Simulation summary

With revTPSS, we obtain for AlB2-type scandium diboride a mean density of states in a window of roughly ±0.2 eV centred on EF of 0.304 states/eV per atom and an average band velocity magnitude at EF of 6.218 10⁵ m/s.

With MACE-MPA-0 (machine-learned potential), we obtain for Pt3Ag2Cu2 (C2/m) (remark: without LO-TO splitting) a top zone-centre optical mode of 187 cm^-1.

With DFT-PBEsol, we obtain for Li2CdSTe (P3m1) (+4.5% biaxial strain in the (0001) plane) a mean atomic volume of 23 A^3/atom.

With PET-OMat-S (machine-learned potential), we obtain for HgZn4SSe4 (I-4m2) a mean atomic volume of 24 A^3/atom.

With DFT-PBEsol, we obtain for MnIrPt6 (I4/mmm) (under biaxial strain of +1.2% in the (001) plane) a mean atomic volume of 15 A^3/atom.

Calculations on CdGeO3 (R3c) (on the lattice of ZnGeO3) with HSE06+BSE yield a R(589 nm) of 11.55 % and a refractive index n (λ = 589 nm) of 2.030.

With r2SCAN+rVV10, we obtain for NiPtCu12 (P-1) a calculated Eg of 0.0 eV.

With DFT-PBEsol, we obtain for Mg6Zn3HgS2Te8 (Cm) (+2% biaxial strain in the (100) plane) a mean atomic volume of 30 A^3/atom.

Calculations on As2SSe2 (C2/m) (under 0.5 GPa) with r2SCAN+D3(BJ) yield a R(589 nm) of 46.63 %, a refractive index n (λ = 589 nm) of 4.634, an extinction coefficient k at 589 nm of 1.728, a refractive index n (λ = 193 nm) of 1.274 and an extinction coefficient k at 193 nm of 2.058. When As2SSe2 (amorphous) at ambient pressure is measured, the refractive index is 2.7 (at 1550 nm).

With PBEsol+D3, we obtain for AgGaS2 (silver thiogallate) (R-3m) an orientationally averaged effective hole mass (harmonic average) of 0.577 m_e.

With DFT-PBEsol, we obtain for Hf2RhHg3 (P4mm) (remark: doubtful: two programs disagree under PBEsol) a refractive index n (λ = 589 nm) of 3.315 and an extinction coefficient k at 193 nm of 1.964.

With rVV10, we obtain for Pb2H6Zn (P21/c) a mean atomic volume of 15 A^3/atom.

With DFT-PBEsol, we obtain for LaLuSc2Se6 (P3m1) (remark: doubtful: the cell's symmetry or starting geometry may have kept it from a lower structure) an orientationally averaged effective hole mass (harmonic average) of 0.268 m_e.

Calculations on MgCd2Zn2O5 (I-4m2) with DFT (LDA) yield an orientationally averaged effective hole mass (harmonic average) of 0.312 m_e.

Calculations on V3O (I-42m) with r2SCAN+D3(BJ)-ATM yield a ΔHf of -0.7 eV per atom.

With rVV10, we obtain for NOCl (Pnma) a calculated Eg of 1.5 eV.

Calculations on TiAg2Al (P4/mmm) with rMS-RPBEl yield a ΔHf of -0.1 eV per atom.

Calculations on Sc2TaNbO8 (Pnc2) (under biaxial strain of +2.4% in the (001) plane) with DFT (r2SCAN) (remark: doubtful: the result may have an error that comes from the set-up or the analysis) yield a conduction-band effective mass of 1.23 m_e.

With DFT-PBEsol, we obtain for Yb2Eu2Bi2O (I4/mmm) (remark: 4f moments left out) a total magnetic moment per atom of 2.0 Bohr magnetons per atom.

Calculations on HfS5 (Cmcm) with mTASK yield a refractive index n (λ = 589 nm) of 2.809, a refractive index n (λ = 193 nm) of 2.719 and an extinction coefficient k at 193 nm of 1.183.

Calculations on Ir4N (Pm-3m) with DFT (LDA) yield a lowest zone-centre optic mode frequency (negative when imaginary) of -314.8 cm^-1.

Calculations on CoPt2Cu2Al (Fmm2) (under 3 GPa) with EAM (force field) (remark: doubtful: it relaxed to a cell whose proportions differ from the given one's by over 8%) yield a mean atomic volume of 13 A^3/atom.

Calculations on Mn4FePtNi4 (P4mm) (under biaxial strain of +0.8% in the (001) plane) with AM05 yield a mean density of states in a window of roughly ±0.2 eV centred on EF of 0.859 states/eV per atom, a spin polarization ratio near the Fermi energy of -18.64 % and a largest on-site spin moment of 3.428 Bohr magnetons.

Calculations on VPt2S6 (P-3m1) with HSE12s yield a total magnetic moment per atom of 0.1 Bohr magnetons per atom.